First-principles data

- PbB4O7 [Pmn21], at 300 K: r2SCAN frequency below which heat is carried in 100 nm grains (50%) 216 cm-1, frequency below which heat is carried in 100 nm grains (90%) 500 cm-1